Calculated properties

Compound  Space group  Theory  Result
C₂H₈N₄O₃  P2₁/c  r2SCAN+rVV10  m*_h,a 4.6 m0; hole effective mass along the b axis 6.7 m0; effective hole mass along the ab-plane normal 19 m0
KRbSSe₂V  C2/m  r2SCAN+rVV10  hole effective mass along the b axis 1.4 m0; effective mass of holes at 2° to the c-axis 28 m0
Br₃CdIn  Pnma  r2SCAN+rVV10  m*_h,a 0.72 m0; hole effective mass along the b axis 1.2 m0; effective mass of holes in the c direction 5.8 m0
Ag₂Br₆MnSn  R3̄  r2SCAN+U+rVV10  m_h (∥ ab) 2.5 m0; effective mass of holes in the c direction 2.3 m0
CrCsO₆U  P2₁/c  r2SCAN+U  hole effective mass along the b axis 13 m0
AsCaO₃  P1̄  r2SCAN  effective mass of holes at 11° to the c-axis 2.2 m0; hole mass m_h at 9° off the b-axis 6.8 m0; hole effective mass m_h* at 6° from the (100) normal 17 m0
Mn₂Na₃Se₆Ta  C2/m  r2SCAN  hole effective mass m_h* at 5° from the (100) normal 0.48 m0; hole effective mass along the b axis 0.76 m0; effective mass of holes at 5° to the c-axis 1.2 m0
PbBe2(BO3)2  P-1  r2SCAN  effective mass of holes in a direction inclined at 18° to [101̄] 1.4 m0; effective mass of holes in a direction inclined at 15° to [101] 2.0 m0; m_h* (15° from b*) 2.3 m0
C₁₀H₇N₃O  P1̄  r2SCAN+rVV10  effective mass of holes in a direction inclined at 8° to [011̄] 3.5 m0; effective mass of holes in a direction inclined at 19° to [11̄0] 4.3 m0; effective mass of holes in a direction inclined at 10° to [110] 20 m0
Fr5AmO6  C2/m  r2SCAN  hole effective mass along the b axis 4.8 m0; m_h* normal to the bc plane 11 m0; effective mass of holes in the c direction 41 m0
BF₅Mn  C2/c  r2SCAN+U  effective mass of holes at 2° to the c-axis 3.3 m0; hole effective mass along the b axis 48 m0
Cl₆HgTl₂Zn  C2/m  r2SCAN+rVV10  effective mass of holes at 15° to the c-axis 0.92 m0; hole effective mass along the b axis 1.3 m0; hole effective mass m_h* at 15° from the (100) normal 2.0 m0
K₃Pb₂RbZn₂  Pm  r2SCAN  effective mass of holes in a direction inclined at 12° to [101̄] 0.62 m0; hole effective mass along the b axis 0.91 m0; effective mass of holes in a direction inclined at 14° to [101] 3.1 m0
ZnCoO3  C2/c  r2SCAN+U  valence-band hole effective mass at an angle of 2° to the reciprocal axis c* 2.0 m0; m_h at 2° to [100] 15 m0; hole effective mass along the b axis 22 m0
Be4Si2O7(OH)2  Cmc21  r2SCAN  m*_h,a 2.2 m0; effective mass of holes in the c direction 4.8 m0
Ba2BiNpO6  C2/m  r2SCAN  valence-band hole effective mass at an angle of 19° to the reciprocal axis c* 6.5 m0; hole effective mass along the b axis 25 m0
Br₅ClOs  P1̄  r2SCAN+rVV10  hole mass m_h at 14° off the b-axis 0.31 m0; effective mass of holes in a direction inclined at 18° to [011] 1.8 m0; m_h* normal to the bc plane 39 m0
H₇Na₅O₁₈Se₄  P1̄  r2SCAN  m*_h,a 4.2 m0
Br₆CeLa₂  C2/m  r2SCAN+rVV10  hole effective mass along the b axis 3.9 m0; effective mass of holes in a direction inclined at 24° to [101] 13 m0
BiCa₂CrO₆  Cmc2₁  r2SCAN+U  m*_h,a 7.0 m0; effective mass of holes in the c direction 11 m0
B₁₂H₁₂Sc  C2/c  r2SCAN  m*_h,a 5.3 m0; effective hole mass along the ab-plane normal 48 m0
AuIrS₄  P2/m  r2SCAN  hole effective mass along the b axis 0.57 m0; effective mass of holes in a direction inclined at 5° to [101̄] 0.65 m0; effective mass of holes in a direction inclined at 20° to [101] 1.8 m0
AlCa₂InS₅  Cmc2₁  r2SCAN  effective mass of holes in the c direction 0.85 m0; m*_h,a 2.4 m0; hole effective mass along the b axis 5.9 m0
CdCl₈In₂Np  P2/m  r2SCAN+rVV10  valence-band hole effective mass at an angle of 2° to the reciprocal axis c* 1.0 m0; hole effective mass along the b axis 3.5 m0; m_h at 2° to [100] 8.7 m0
kappa-aluminum oxide  -  r2SCAN  effective mass of holes in the c direction 6.2 m0; m*_h,a 10 m0; hole effective mass along the b axis 12 m0
GeSe₂Zn  P3m1  r2SCAN+rVV10  m_h (∥ ab) 0.60 m0; effective mass of holes in the c direction 0.66 m0
CuInS₂SeZr  Cmcm  r2SCAN  effective mass of holes in the c direction 0.60 m0; m*_h,a 0.61 m0; hole effective mass along the b axis 3.8 m0
Br₆CrMg₂  C2/m  r2SCAN+U+rVV10  hole effective mass along the b axis 1.0 m0
Ra₄S₃Se  Cmmm  r2SCAN+rVV10  m*_h,a 1.0 m0; effective mass of holes in the c direction 1.0 m0; hole effective mass along the b axis 1.2 m0
BiCuS₃Sr  Cmcm  r2SCAN  m*_h,a 2.4 m0; effective mass of holes in the c direction 2.9 m0; hole effective mass along the b axis 3.7 m0
Tl2Cr3O12  Pbcn  r2SCAN  hole effective mass along the b axis 5.7 m0; effective mass of holes in the c direction 6.0 m0; m*_h,a 12 m0
CeNaSe₄  P4/nbm  r2SCAN+rVV10  m_h (∥ ab) 2.6 m0